First-principles data

Compound  Symmetry  Case  Theory  Result
trigonal magnesium cadmium telluride MgCdTe2  P3m1  Sb dopant on a Mg site, 1 of 9 replaced  HSEsol  computed largest gap near EF 1.528 eV; computed energy of the lowest unoccupied state relative to the highest occupied state 0.000 eV; largest atomic spin magnetic moment 0.036 μ_B
cubic barium zirconium tin oxide Ba2ZrSnO6  Fm-3m  neutral vacancy on the Sn sublattice, vs. pure elements, 40 atoms/cell  MACE-MPA-0+D3(BJ) (machine-learned potential)  formation enthalpy 10.9 eV